## bare Si(111), with adatoms and rest atoms (2×2), surface Si atom (bonded to 3 Si, and to Cl of the adsorbate; 1.2 Å below the adsorbate-free surface's top heavy atom) beside reacted HfCl4 (split into Cl3Hf (on Si) and Cl (on Si)), coverage 0.65 per nm²
r2SCAN ΔSCF on r2SCAN+rVV10 geometries results
remark: its lab check passed, but had no case like this; the real surface's full reconstruction is left out; other products may be lower
Si 2p3/2 core-level binding energy (CLBE, from the surface's pre-adsorption vacuum level, aligned to one measured peak): 105.00 eV
Si 2p3/2 core-level shift with respect to the substrate line: 0.93 eV
initial-state component of the Si 2p3/2 binding energy shift with respect to the substrate line: 0.66 eV
screening component of the substrate-referenced silicon 2p3/2 binding-energy shift: 0.27 eV